Computed values

Q: What does PBE0-D3(BJ) give for the gas-phase reaction SnH3(OtBu) → SnH2(OtBu) + H?
A: The initial-state Sn-H bond length for the ligand that is lost is 1.712 angstrom, the total Wiberg-Mayer bond index to the leaving ligand is 0.91, the inverse compliance constant of the breaking bond is 216 N/m, the Q_Bader(L), L = leaving ligand, reactant geometry is -0.35 e and the vertical electronic dissociation energy (unrelaxed fragments) is 313 kJ/mol.

Q: What does PBE0-D3(BJ) give for the gas-phase reaction SnH3Et → SnH2Et + H?
A: The initial-state Sn-H bond length for the ligand that is lost is 1.713 angstrom, the total Wiberg-Mayer bond index to the leaving ligand is 0.95, the inverse compliance constant of the breaking bond is 215 N/m, the Q_Bader(L), L = leaving ligand, reactant geometry is -0.36 e and the vertical electronic dissociation energy (unrelaxed fragments) is 322 kJ/mol.

Task: estimate the PBE0-D3(BJ) result for the gas-phase reaction SnH3(NH2) → SnH2(NH2) + H.
Answer: initial-state Sn-H bond length for the ligand that is lost 1.718 angstrom, total Wiberg-Mayer bond index to the leaving ligand 0.90, inverse compliance constant of the breaking bond 211 N/m, Q_Bader(L), L = leaving ligand, reactant geometry -0.36 e and vertical electronic dissociation energy (unrelaxed fragments) 307 kJ/mol

Task: estimate the PBE0-D3(BJ) result for the gas-phase reaction SnH3(OEt) → SnH2(OEt) + H.
Answer: initial-state Sn-H bond length for the ligand that is lost 1.711 angstrom, total Wiberg-Mayer bond index to the leaving ligand 0.92, inverse compliance constant of the breaking bond 218 N/m, Q_Bader(L), L = leaving ligand, reactant geometry -0.35 e and vertical electronic dissociation energy (unrelaxed fragments) 315 kJ/mol

Task: estimate the PBE0-D3(BJ) result for the gas-phase reaction SnHCl3 → SnCl3 + H.
Answer: initial-state Sn-H bond length for the ligand that is lost 1.694 angstrom, total Wiberg-Mayer bond index to the leaving ligand 0.86, inverse compliance constant of the breaking bond 234 N/m, Q_Bader(L), L = leaving ligand, reactant geometry -0.26 e and vertical electronic dissociation energy (unrelaxed fragments) 291 kJ/mol

Task: estimate the PBE0-D3(BJ) result for the gas-phase reaction SnH2Cl2 → SnHCl2 + H.
Answer: initial-state Sn-H bond length for the ligand that is lost 1.697 angstrom, total Wiberg-Mayer bond index to the leaving ligand 0.90, inverse compliance constant of the breaking bond 231 N/m, Q_Bader(L), L = leaving ligand, reactant geometry -0.29 e and vertical electronic dissociation energy (unrelaxed fragments) 303 kJ/mol